## rhombohedral Al7P4Sb3 (space group R3, No. 146), (11-20)-plane biaxial strain: -3%
DFT-r2SCAN results
mh* (harmonic average over directions): 0.397 mₑ
ΔE vs. the undeformed cell: 20.90 meV atom⁻¹
mean in-plane normal stress in the tension-positive convention: -4.761 GPa

## hexagonal strontium oxide (space group P6_3/mmc, No. 194), (11-20)-plane biaxial strain: +2%
DFT (LDA) results
mh* (harmonic average over directions): 0.756 mₑ
ΔE vs. the undeformed cell: 7.979 meV atom⁻¹
mean in-plane normal stress in the tension-positive convention: 4.030 GPa

## tetragonal CuF2LiPb2S2 (space group P-4m2, No. 115)
DFT-r2SCAN results
remark: doubtful
mh* (harmonic average over directions): 1.414 mₑ

## SiO2 (space group I41/amd)
DFT (LDA) results
mh* (harmonic average over directions): 2.465 mₑ